Simulation summary

oxidative attack of aqueous HO₂⁻ on the Ga–P bond of the Ga(OH)₂(H₂O)–PH₂ cluster model of GaP, 3 further explicit waters, etchant at 1 mol/L, multistep oxidation / LC-ωPBE-D3(BJ)/SMD//B3LYP-D4 (remark: this method missed its lab check; the metal has fewer neighbors than in many solids, so may react far more easily than its film; the metal may hold too few waters; ωB97M-V's barriers on metals are below measured ones) / lg(k/s⁻¹) per bond from Eyring theory at 25 °C and c(etchant) = 1 mol/L -9.8
aqueous etch step in which water breaks the Si-H bond of Si(SiH₃)₂F-H (cluster model for silicon) with the aid of NH₃, 3 further explicit waters, etchant at 1 mol/L, associative path / DLPNO-CCSD(T)/CBS//B3LYP-D4 plus ωB97M-V/SMD solvation (remark: this method missed its lab check; the change with temperature is unreliable) / lg(k/s⁻¹) per bond from Eyring theory at 80 °C and c(etchant) = 1 mol/L 1.3